Formula  Space group  Case  Functional  Density of states within about 0.2 eV of the Fermi level [states/eV per atom]
PtSeTe  P3m1  (11-20) face, film thickness 9.8 Å  PBEsol  0.289